diamond(100)-(2×1), with one H on each dimer atom, after replacing 11.9 H per nm² by Br, surface area of 1.01 nm² per cell
functional: HSE06//r2SCAN+rVV10
remark: a rebuilt layer, which a real surface needn't reach; r2SCAN+rVV10 missed its lab check on level shifts
vacuum level offset between the modified and unmodified surfaces (modified minus unmodified), referenced to the bulk-like region of the slab: 2.11 eV

the sublimation 2 Ho(O2CtBu)3(s) → Ho2C30H54O12(g), chain structure, space group P63/m, an ordered model of a disordered crystal
functional: PBE0-D4//rev-vdW-DF2
remark: the same calculation in rev-vdW-DF2 missed its lab check on differences between like compounds; the volume may be wrong, to judge by measurements
magnitude of the static lattice energy (vibrations neglected): 284.9 kJ mol⁻¹
ΔH_subl at T = 298 K: 280.3 kJ mol⁻¹

amorphous gallium-zinc oxide (5:1 Ga:Zn), Ga atom (bonded to 4 O; 3.00 Å from the defect) at an O vacancy (charge +2; the missing O was bonded to 3 Ga; nearest metals Ga at 2.3 Å, Ga at 2.3 Å, Ga at 2.9 Å, Ga at 3.0 Å and Zn at 3.3 Å)
functional: LAK on r2SCAN geometries
remark: such values missed their lab check; a learned potential made the glass; includes a lasting rearrangement of the glass
⁷¹Ga quadrupole coupling C_Q (eQV_zz/h): -15.9 MHz

unpassivated germanium (100) in the p(2×2) tilted-dimer structure, C atom (bonded to O and Co; one of 2 alike) of intact adsorbed CoCp(CO)2, θ = 0.78 nm⁻²
functional: r2SCAN+rVV10
bond distance R(C–O): 1.14 Å
bond distance R(C–Co): 1.74 Å
vertical distance above the highest heavy atom of the adsorbate-free surface: 2.3 Å

gaseous Ir(CO)3(NO), name: tricarbonyl(nitrosyl)iridium
functional: ωB97M-V//ωB97X-D3(BJ)
N 2p weight in the excess-electron MO of the relaxed anion: 39 %
O 2p weight in the excess-electron MO of the relaxed anion: 31 %
C 2p weight in the excess-electron MO of the relaxed anion: 14 %
Ir 5d weight in the excess-electron MO of the relaxed anion: 9 %
added-electron orbital character not attributable to occupied free-atom shells (geometry-optimized anion): 5 %
rms radius of the anion orbital holding the extra electron after geometry relaxation: 2.0 Å

ordered In₀.₂₅Al₀.₇₅As (P-43m), Na_In, atomically ordered alloy
functional: HSE06
shortest Na–As bond length, q = 0: 2.71 Å
Δr(Na) from the lattice site, q = 0: 0.27 Å
shortest Na–As bond length, q = -1: 2.67 Å
Δr(Na) from the lattice site, q = -1: 0.20 Å
shortest Na–As bond length, q = -2: 2.65 Å
Δr(Na) from the lattice site, q = -2: 0.02 Å

O-enriched TiN(001)/monoclinic HfO₂(010)/TiN(001) heterostructure (O excess of 7.5 nm⁻²), Hf atom (bonded to 6 O at 2.06 to 2.19 Å; 2.5 Å from the defect's centre; 3.0 Å into the monoclinic HfO2(010) from the electrode's outer plane) at C on O's site (1.0 Å outside the electrode's outer plane) in a stack
functional: LAK ΔSCF on r2SCAN geometries
remark: atoms' shifts narrowly missed their lab check; one small model of the interface; includes a wider rearrangement of the stack; atoms move off their sites; the oxide's binding energies are probably too high
offset of the solid's Fermi-referenced Hf 4f binding energy from the vacuum-referenced Hf 4f ionization energy of gaseous HfF₄: -8.72 eV

amorphous phase of In-Ga-Zn-O with 3:2:1 cation stoichiometry, O atom (bonded to 2 In and 1 Ga; 2.77 Å from the defect) at interstitial H (charge -1; as a hydroxyl; nearest metals Ga at 2.4 Å, In at 2.8 Å, In at 3.0 Å, In at 3.2 Å and Ga at 3.2 Å)
functional: r2SCAN
remark: such values missed their lab check; a learned potential made the glass; it may ionize in a larger cell; metals trap two of the electrons, and in HSE06 such forms are almost never as stable as charge +1; includes a lasting rearrangement of the glass
C_Q(¹⁷O): 5.43 MHz
η (EFG): 0.28

ordered Hf₀.₅Zr₀.₅O₂ (Pc), nearest-neighbor F_O–Al_Zr pair, polar orthorhombic phase, Hf and Zr in alternate (001) planes, charge +1, spin 1/2, on the O site with 2 Hf and 1 Zr at a mean 2.11 Å, about C1 symmetry, nucleus: Zr with 7 O at 2.08 to 2.26 Å, 3.6 Å from the atom with the most spin
functional: HSE06
remark: a lower, rearranged state exists; the isotropic part is numerically unsure by about 3 MHz; the isotropic part lacks core polarization
smallest-magnitude principal value of the ⁹¹Zr hyperfine tensor: 4.44 MHz
intermediate-magnitude principal value of the ⁹¹Zr hyperfine tensor: 5.29 MHz
A(⁹¹Zr) principal value (largest in magnitude): 5.44 MHz

amorphous indium-zinc oxide (2:1 In:Zn), O atom (neighbours Zn at 2.01 Å (which has 4 O), In at 2.11 Å (5 O), In at 2.20 Å (5 O), In at 2.32 Å (4 O); 3.29 Å from the defect) at an O vacancy (charge 0; the missing O was bonded to 3 In; nearest metals In at 1.4 Å, In at 2.1 Å, In at 2.4 Å, In at 3.3 Å and In at 3.3 Å), spectral broadening 1 eV, measured ZnO peak used as the energy calibration standard
functional: LAK with a full core hole on r2SCAN geometries
remark: not checked against measurements; a learned potential made the glass
O K-edge XAS peak cross-section (1st of 2 peaks): 0.85 Mb
oxygen K-edge photoabsorption cross section at peak 2 of 2: 1.03 Mb

As–As bonded As dangling bond with two further Ga back-bonds, close to the Al₂O₃-on-As-terminated GaAs(001) interface, 1.2 Å into the GaAs from interface 1, the upper As-terminated (001) face of GaAs against Al2O3, total charge 0, reaction: As• + HF → As-F + H
functional: r2SCAN+rVV10
remark: one path at one site in one model; the released atom ends up bonded, not free; an end point may not be fully relaxed; the path dips below its start; not checked against measurements
reaction energy ΔEr (EFS − EIS): 1.04 eV

ZrSiO4 (I41/amd), Cu on Zr's site, in the growth that favours it most, with chemical potentials relative to the elements of -0.47 eV for Cu and -9.29 eV for Zr
functional: r2SCAN with HSE06 band edges
remark: not checked against measurements
E_f(q = +1, EF = E_VBM): 4.21 eV
E_f(q = -1, EF = E_VBM): 6.06 eV
E_f(q = -2, EF = E_VBM): 8.17 eV
formation energy with the Fermi level at midgap: 1.72 eV

the gas-phase protolysis AlHF2 + H2 → AlH2F + HF
functional: collision-limit rate theory on ωB97M-V//ωB97X-D3(BJ)
remark: this method missed its lab check on rates; no saddle was found, and the real rate may be far lower
upper bound on log10(k∞/cm³ molecule⁻¹ s⁻¹) at 100 °C: -32.5
upper bound on log10(k∞/cm³ molecule⁻¹ s⁻¹) at 200 °C: -27.3
upper bound on log10(k∞/cm³ molecule⁻¹ s⁻¹) at 300 °C: -24.0
upper bound on log10(k∞/cm³ molecule⁻¹ s⁻¹) at 400 °C: -21.6

P occupying an interstitial site under the Si-terminated (021) face of C49-TiSi₂, axes a < c < b, 1.2 P atoms/nm², most stable site 2.37 to 4.73 Å deep
functional: BEEF-vdW on rescaled rev-vdW-DF2 geometries
remark: the same calculation in rev-vdW-DF2 missed its lab check on pure metals; the real surface would probably be partly covered by its own adatoms; metastable, as a structure with a displaced host atom lies over 1 eV lower
energy of absorption per P atom from PH₃ gas with release of 3/2 H₂ gas (negative if exothermic): 4.52 eV
energy referenced to phosphorus adsorbed on the surface: 5.71 eV

pre-reaction complex of the gas-phase protolysis Si(CH₃)₄ + HI → SiI(CH₃)₃ + CH₄, singlet state
functional: ωB97X-D3(BJ)
entropy change from the isolated reactants at 298 K and 1 bar: -71.9 J/(mol K)
Hirshfeld charge of the first reactant fragment: -0.02 e

amorphous indium-zinc oxide (1:1 In:Zn), Zn atom (bonded to 4 O; 1.99 Å from the defect) at an O vacancy (charge +2; the missing O was bonded to 1 In and 2 Zn; nearest metals Zn at 2.0 Å, Zn at 2.1 Å, In at 2.2 Å, Zn at 3.4 Å and Zn at 3.6 Å)
functional: r2SCAN
remark: not checked against measurements; a learned potential made the glass; without the cell's charged background, about 0.2 eV higher per unit of positive charge; with the core hole its sign may differ
Zn 1s BE shift (initial state only) vs. mean Zn BE of the defect-free film: 0.17 eV
initial-state ΔBE(Zn 1s) vs. the same atom without the defect: 0.12 eV

amorphous In-Zn oxide (In:Zn = 1:2), O atom (bonded to 1 In and 3 Zn; 3.02 Å from the defect) at interstitial H (charge -1; as H on metal; nearest metals Zn at 1.6 Å, Zn at 1.7 Å, Zn at 3.2 Å, Zn at 3.2 Å and Zn at 3.2 Å)
functional: r2SCAN
remark: not checked against measurements; a learned potential made the glass; usually not the lowest form at this charge; without the cell's charged background, about 0.2 eV higher per unit of positive charge; with the core hole its sign may differ
O 1s BE shift (initial state only) vs. mean O BE of the defect-free film: -0.12 eV
initial-state ΔBE(O 1s) vs. the same atom without the defect: -0.17 eV

amorphous indium-gallium oxide (3:1 In:Ga), O atom (neighbours Ga at 1.85 Å (which has 3 O), In at 2.23 Å (5 O), In at 2.27 Å (6 O); 3.12 Å from the defect) at an O vacancy with one H 2.6 Å away (charge 0; as H on metal; the missing O was bonded to 2 In and 1 Ga; the metals nearest to the vacant site are Ga at 1.9 Å, In at 2.3 Å, In at 2.3 Å, Ga at 3.0 Å and In at 3.4 Å)
functional: HSE06 on r2SCAN geometries
remark: not checked against measurements; a learned potential made the glass; this form is never the stable one in HSE06
isotropic ¹⁷O hyperfine constant a_iso: -46.5 MHz
¹⁷O hyperfine principal value (smallest in magnitude): -32.0 MHz
¹⁷O HFC tensor principal value of intermediate magnitude: -32.6 MHz
principal ¹⁷O hyperfine coupling constant of largest magnitude: -74.9 MHz

a shorted capacitor of polar (Pca21) Hf0.5Zr0.5O2 (001) between Ta-ended TaC(111) electrodes, 8 cation planes thick, ordered alloy, rock-salt TaC strained to fit the film, abrupt single-domain model, polarization counted from cubic fluorite, polarized from bottom to top, with one O moved from the film's outermost layer into the electrode at the bottom interface, one per 79 Å², neutral cell
functional: spin-polarized r2SCAN+rVV10 on geometries relaxed without spin
remark: the same calculation in r2SCAN+rVV10 missed its lab check
total-energy change for uptake of that oxygen atom by the electrode: 7.14 eV

Ga₂O₃ in the amorphous phase, Ga atom (bonded to 4 O; 3.86 Å from the defect) at an O vacancy (charge 0; the missing O was bonded to 3 Ga; nearest metals Ga at 1.4 Å, Ga at 1.5 Å, Ga at 2.3 Å, Ga at 3.3 Å and Ga at 3.3 Å)
functional: LAK on r2SCAN geometries
remark: such values missed their lab check; a learned potential made the glass
⁷¹Ga quadrupole coupling C_Q (eQV_zz/h): -20.0 MHz

ordered GeSe₀.₂₅S₀.₇₅ (P-1), N_S, ordered alloy, site 2i, nearest neighbors Ge ×3, mean distance 2.44 Å, μ set to pure-element values
functional: HSE06
remark: a lower state may be missing; not checked against measurements
formation energy with the Fermi level at midgap: 1.62 eV
favoured charge state with the Fermi energy at the middle of the band gap: -1 e
E_f(q = 0, EF = E_VBM): 2.28 eV
E_f(q = -1, EF = E_VBM): 2.44 eV

reaction Ru(C2H5)Cp(CO)2* → RuCp(CO)2* + C2H5* on Ru(10-15) precovered with 8.9 CO per nm², in-plane cell area 1.69 nm²
functional: harmonic transition-state theory on optB88-vdW//rev-vdW-DF2
remark: the same calculation in rev-vdW-DF2 missed its lab check on clean surfaces' barriers; the barrier may be far too high, as the path may not begin at the reactant's lowest pose; may be too fast, as any rise to the separated fragments isn't counted
log10(kf/s⁻¹) at 200 °C: 5.2
log10(kf/s⁻¹) at 300 °C: 6.8
log10(kf/s⁻¹) at 400 °C: 7.9

bare Rh(111), band of the symmetric Rh-C stretch of CH3 bonded to two Rh (one mode per cell) at the reacting site after the step AlMe3 → AlMe2* + Me*, 1.0 nm² cell
functional: PBEsol
remark: not checked against measurements; the product may have lower forms
per-cell infrared absorption intensity for light polarized normal to the surface: 0.1 km/mol

hafnon (HfSiO₄), nearest-neighbor Va_O–Si_Hf pair, lowest-energy structure taken separately for each charge
functional: HSE06
remark: not checked against measurements
transition level ε(0/-) measured from the VBM: 4.83 eV
∂(ε(0/-1) − E_VBM)/∂P: 50 meV/GPa
d[EC − ε(0/-1)]/dP: -25 meV/GPa